| Crystal | Symmetry | Case | Theory | Remark | Result |
|---|---|---|---|---|---|
| TiIrGe | P-62c | antimony dopant on a germanium site, 1 out of 12 | DFT (r2SCAN) | - | electronic DOS in a window of about ±0.4 eV centered on the Fermi energy 0.364 states/eV per atom |
| W2TiVO8 | Pmm2 | - | MS-PBEl | - | electronic DOS in a window of about ±0.4 eV centered on the Fermi energy 0.334 states/eV per atom; spin polarization near the Fermi level 44.51 %; largest on-site spin moment 2.231 μB |
| TaSn3TeS5Se2 | Pm | - | r2SCAN+rVV10 | - | electronic DOS in a window of about ±0.4 eV centered on the Fermi energy 0.207 states/eV per atom; mixing energy relative to TaSn3S6Se2 and TaSn3Te6Se2 in the Pm structure 23.25 meV/atom |
| MgLa2Ir3Ge4 | P-4m2 | cadmium dopant on a magnesium site, 1 out of 4 | BEEF-vdW | - | electronic DOS in a window of about ±0.4 eV centered on the Fermi energy 0.612 states/eV per atom |
| Ti8C5 | R-3m | - | DFT (r2SCAN) | - | electronic DOS in a window of about ±0.4 eV centered on the Fermi energy 0.471 states/eV per atom |
| Sc3Ni8Sn | Cm | neutral Sc-on-Ni antisite (site 2 of 4), 36-atom cell | DFT-PBEsol | - | electronic DOS in a window of about ±0.4 eV centered on the Fermi energy 0.815 states/eV per atom |
| Ca3Ir2Ga | R-3c | Ge substituting for Ga, 1 in 4 | DFT (r2SCAN) | - | electronic DOS in a window of about ±0.4 eV centered on the Fermi energy 0.502 states/eV per atom |
| Ti3NbGe8 | C222 | tungsten dopant on a titanium site (site 2 of 2), 1 out of 6 | DFT (r2SCAN) | - | electronic DOS in a window of about ±0.4 eV centered on the Fermi energy 0.368 states/eV per atom |
| Cu2ZnAl2 | P2/c | - | r2SCAN+D3(BJ) | - | electronic DOS in a window of about ±0.4 eV centered on the Fermi energy 0.221 states/eV per atom |
| MgRh4ZnGa2 | P4/mmm | neutral gallium vacancy (site 2 of 2), simulation box of 32 atoms | EV93 | - | electronic DOS in a window of about ±0.4 eV centered on the Fermi energy 0.479 states/eV per atom |
| B2 IrAl | - | zirconium dopant on an iridium site, 1 out of 16 | hybrid DFT (HSE06) | - | electronic DOS in a window of about ±0.4 eV centered on the Fermi energy 0.319 states/eV per atom |
| Sr2Ti2Bi2OF2 | Fmmm | selenium dopant on a bismuth site, 1 out of 8 | HSE12 | doubtful: the cells may differ in a second way, such as a distortion that only some of them made, so their differences needn't come from the stated change | electronic DOS in a window of about ±0.4 eV centered on the Fermi energy 0.122 states/eV per atom |
| rock-salt ScS | - | palladium dopant on a scandium site, 1 out of 16 | MS-B86bl | - | electronic DOS in a window of about ±0.4 eV centered on the Fermi energy 0.491 states/eV per atom |
| TaMo3Se7Te | P1 | As substituting for Se (site 1 of 7), 1 in 14 | GAM | - | electronic DOS in a window of about ±0.4 eV centered on the Fermi energy 0.476 states/eV per atom |
| MgIn8Bi6 | R-3 | lead dopant on a bismuth site, 1 out of 12 | BEEF-vdW | - | electronic DOS in a window of about ±0.4 eV centered on the Fermi energy 0.454 states/eV per atom |
| Pd8CuAuIn6 | I4/mmm | - | DFT (r2SCAN) | - | electronic DOS in a window of about ±0.4 eV centered on the Fermi energy 0.330 states/eV per atom; mixing energy relative to Pd4CuIn3 and Pd4AuIn3 in the P4/mmm structure 7.668 meV/atom |
| W5Mo7 | P2/m | lead dopant on a molybdenum site (site 4 of 4), 1 out of 14 | vdW-DF3-opt2 | - | electronic DOS in a window of about ±0.4 eV centered on the Fermi energy 0.590 states/eV per atom |
| SrRh2SiAs | I4mm | - | hybrid DFT (HSE06) | - | electronic DOS in a window of about ±0.4 eV centered on the Fermi energy 0.370 states/eV per atom |
| CaZn4Ge3 | P4/mmm | aluminum dopant on a germanium site (5-fold site), 1 out of 12 | r2SCAN+SOC | - | electronic DOS in a window of about ±0.4 eV centered on the Fermi energy 0.174 states/eV per atom |
| Zr6AlO | R-3 | neutral oxygen vacancy, simulation box of 32 atoms | r2SCAN+D3(BJ)-ATM | - | electronic DOS in a window of about ±0.4 eV centered on the Fermi energy 0.887 states/eV per atom |
| Nb3Mo3CoAl | R3 | palladium dopant on a cobalt site, 1 out of 4 | DFT-PBEsol | - | electronic DOS in a window of about ±0.4 eV centered on the Fermi energy 1.060 states/eV per atom; spin polarization near the Fermi level -0.24 %; M_tot per cell 5.227 μB; largest on-site spin moment 1.004 μB |
| NiGaSnSiO6 | R3 | - | vdW-DF2 | - | electronic DOS in a window of about ±0.4 eV centered on the Fermi energy 0.332 states/eV per atom; spin polarization near the Fermi level -64.62 %; largest on-site spin moment 1.383 μB |
| Fe3CoPd2Ni6 | Pm | copper dopant on an iron site (next to 9 Ni and 3 Pd), 1 out of 6 | DFT (r2SCAN) | - | electronic DOS in a window of about ±0.4 eV centered on the Fermi energy 0.620 states/eV per atom; spin polarization near the Fermi level -52.98 %; M_tot per cell 28.69 μB; largest on-site spin moment 3.260 μB |
| Fe7Ni | R-3m | neutral nickel vacancy, simulation box of 32 atoms | OFR2 | - | electronic DOS in a window of about ±0.4 eV centered on the Fermi energy 0.905 states/eV per atom; spin polarization near the Fermi level -3.03 %; M_tot per cell 70.67 μB; largest on-site spin moment 2.654 μB |
| BaZnSi | P6_3/mmc | - | r2SCAN+SOC | - | electronic DOS in a window of about ±0.4 eV centered on the Fermi energy 0.310 states/eV per atom |
| Ir2HgO6 | P-31m | - | DFT (r2SCAN) | - | electronic DOS in a window of about ±0.4 eV centered on the Fermi energy 0.590 states/eV per atom; spin polarization near the Fermi level -6.21 %; largest on-site spin moment 0.598 μB |
| LaNiO3 | R-3c | Cr substituting for Ni, 1 in 8 | DFT (r2SCAN) | - | electronic DOS in a window of about ±0.4 eV centered on the Fermi energy 0.168 states/eV per atom; spin polarization near the Fermi level 92.28 %; M_tot per cell 10 μB; largest on-site spin moment 1.994 μB |
| MnFe8Co3Ni4 | P4mm | germanium dopant on a nickel site (site 4 of 4), 12.5% Ge substitution | BEEF-vdW | doubtful | electronic DOS in a window of about ±0.4 eV centered on the Fermi energy 1.067 states/eV per atom; spin polarization near the Fermi level -21.88 %; M_tot per cell 45.39 μB; largest on-site spin moment 2.596 μB |
| Ba2TiRuO6 | I4/mmm | neutral oxygen interstitial, simulation box of 30 atoms | DFT-PBEsol | - | electronic DOS in a window of about ±0.4 eV centered on the Fermi energy 0.299 states/eV per atom; spin polarization near the Fermi level -39.58 %; M_tot per cell 5.989 μB; largest on-site spin moment 1.165 μB |
| TiAs | Cmcm | - | DFT-PBEsol | - | electronic DOS in a window of about ±0.4 eV centered on the Fermi energy 0.498 states/eV per atom |
| FeSn2 | Fmmm | arsenic dopant on an iron site, 1 out of 12 | HSEsol | - | electronic DOS in a window of about ±0.4 eV centered on the Fermi energy 0.357 states/eV per atom; spin polarization near the Fermi level 1.05 %; M_tot per cell 2.716 μB; largest on-site spin moment 3.051 μB |
| Hf3ZrC4 | P4/mmm | Nb substituting for Hf (site 1 of 2), 1 in 12 | DFT (r2SCAN) | - | electronic DOS in a window of about ±0.4 eV centered on the Fermi energy 0.138 states/eV per atom |